DFT results

crystal, experiment, method, remark, result
hexagonal Laves phase ReBe2, "a = 4.354, c = 7.101 Å (MgZn2 type)", r2SCAN meta-GGA, -, lattice constant a 4.357 Å; lattice constant c 7.109 Å
gas-phase dissociation AlEtCl → AlCl + C2H5, -, B2GP-PLYP-D3(BJ)//ωB97X-D3(BJ), not checked against measurements, bond dissociation energy at 0 K 1.23 eV